First-principles data

ωB97X-D3(BJ) predicts that gaseous Ru(CO)3(CNMe)⁻ (doublet, anion of: tricarbonyl(methyl isocyanide)ruthenium) has a shortest Ru-C distance (center to ligand) of 1.880 Å, a longest Ru-C distance (center to ligand) of 1.917 Å, a smallest C-Ru-C angle of 95 degrees and a largest C-Ru-C angle of 153 degrees. ωB97X-D3(BJ) predicts that gaseous Ru(CO)3(tBu-dad)⁻ (doublet, anion of: tricarbonyl(1,4-di-tert-butyl-1,4-diazabutadiene)ruthenium) has a shortest Ru-C distance (center to ligand) of 1.848 Å, a longest Ru-C distance (center to ligand) of 1.885 Å, a shortest Ru-N distance (center to ligand) of 2.156 Å, a longest Ru-N distance (center to ligand) of 2.215 Å, a smallest C-Ru-C angle of 90 degrees and a largest C-Ru-C angle of 123 degrees. ωB97X-D3(BJ) predicts that gaseous RuCp(SiH3)(CO)⁻ (doublet, rearranged, anion of: carbonyl(cyclopentadienyl)(silyl)ruthenium) has a shortest Ru-C distance of 1.820 Å and a Ru-Si distance of 2.336 Å. ωB97X-D3(BJ) gives gaseous RuCpCl(CO)2⁺ (doublet, cation of: dicarbonylchloro(cyclopentadienyl)ruthenium) a shortest Ru-C distance (center to ligand) of 1.952 Å, a longest Ru-C distance (center to ligand) of 2.243 Å, a Ru-Cl distance of 2.247 Å, a C-Ru-C angle of 87 degrees, a smallest C-Ru-Cl angle of 92 degrees and a largest C-Ru-Cl angle of 93 degrees. ωB97X-D3(BJ) predicts that gaseous Ru(allyl)I(CO)⁺ (doublet, cation of: (allyl)(carbonyl)iodoruthenium) has a shortest Ru-C distance (center to ligand) of 1.836 Å, a longest Ru-C distance (center to ligand) of 2.233 Å, a Ru-I distance of 2.476 Å, a C-Ru-I angle of 91 degrees, a C-Ru-allyl angle of 99 degrees and a I-Ru-allyl angle of 142 degrees. ωB97X-D3(BJ) gives gaseous RuCp(dmpd) (name: (cyclopentadienyl)(2,4-dimethylpentadienyl)ruthenium) a shortest Ru-C distance (center to ligand) of 2.135 Å, a longest Ru-C distance (center to ligand) of 2.237 Å and a Cp-Ru-dmpd angle of 174 degrees. ωB97X-D3(BJ) predicts that gaseous Ru(CO)4(NMe3) (name: tetracarbonyl(trimethylamine)ruthenium) has a shortest Ru-C distance (center to ligand) of 1.879 Å, a longest Ru-C distance (center to ligand) of 1.940 Å, a Ru-N distance of 2.241 Å, a smallest C-Ru-C angle of 90 degrees, a largest C-Ru-C angle of 120 degrees and a smallest C-Ru-N angle of 90 degrees. ωB97X-D3(BJ) predicts that gaseous Ru(MeCp)H⁻ (doublet, anion of: hydrido(methylcyclopentadienyl)ruthenium) (remark: a ground state's spin is unsure) has a shortest Ru-C distance (center to ligand) of 2.091 Å, a longest Ru-C distance (center to ligand) of 2.289 Å, a Ru-H distance (center to ligand) of 1.727 Å and a H-Ru-MeCp angle of 138 degrees. ωB97X-D3(BJ) gives gaseous Ru(dmbd)(CO)3 (name: tricarbonyl(2,3-dimethylbutadiene)ruthenium) a shortest Ru-C distance (center to ligand) of 1.924 Å, a longest Ru-C distance (center to ligand) of 2.183 Å, a smallest C-Ru-C angle of 93 degrees, a largest C-Ru-C angle of 99 degrees, a smallest C-Ru-dmbd angle of 119 degrees and a largest C-Ru-dmbd angle of 121 degrees. ωB97X-D3(BJ) gives gaseous RuCp(CO)⁻ (triplet, anion of: carbonyl(cyclopentadienyl)ruthenium) a shortest Ru-C distance (center to ligand) of 1.818 Å, a longest Ru-C distance (center to ligand) of 2.335 Å and a C-Ru-Cp angle of 137 degrees.